When N_i at the Σ5 (210)[001] STGB in fcc Cu (one N atom per 0.14 nm² of boundary, pulled along its normal at 0 K with the lateral lattice held, 30-site bicrystal 3.6 Å across at its narrowest with boundaries 12 Å apart) is calculated with DFT-PBEsol (remark: not checked against measurements), the last normal stress before it first gives way is 12.4 GPa.